Calculated properties

Formula & Case & Functional & Remark & Result \\
\hline
low-density amorphous InGaZnO$_{4}$ (5.53 g/cm³) & Ga atom (neighbours O at 1.83, 1.91 and 1.95 Å; H at 1.54 Å; nearest metal Ga at 2.68 Å; 1.54 Å from the defect) at interstitial H (charge -1; as H on metal; nearest metals Ga at 1.5 Å, Ga at 2.5 Å, Ga at 2.6 Å, Zn at 3.2 Å and Ga at 3.4 Å) & HSE06 on r2SCAN geometries & such values missed their lab check; a learned potential made the glass; usually not the lowest form at this charge; includes a lasting rearrangement of the glass & NQCC C_Q for Ga-71 34.8 MHz; asymmetry η$_{Q}$ of the quadrupole coupling tensor 0.67 \\
α-cristobalite SiO2(101) with 4.9 single silanols per nm² & reaction O-H* + BBr3 → O-BBr2* + HBr (first ligand exchange), 1.63 nm² cell & r2SCAN+rVV10 & not checked against measurements & pre-reaction adsorption energy, negative when bound -0.81 eV; energy of reaction between isolated reactants and isolated products -0.73 eV; reaction energy at the most stable site found, from separated reactants to separated products -0.80 eV; product-complex energy relative to the separated reactants (products adsorbed, not yet desorbed) -1.15 eV; desorption energy E$_{des}$ (gaseous product) 0.42 eV \\
gaseous AlClBr2 & name: dibromochloroaluminium & ωB97M-V without VV10//ωB97X-D3(BJ) & not checked against measurements & electronic contribution to the mean static polarizability 11.8 Å³ \\